Computed values

crystal & space group & method & result \\
\hline
ZnBeS$_2$ & No. 33 & HSE06 & calculated band gap 4.66 eV \\
Ba$_2$BiZnS$_5$ & No. 36 & r2SCAN+rVV10 & states at Fermi level with spin-orbit coupling 0.56 per eV per atom \\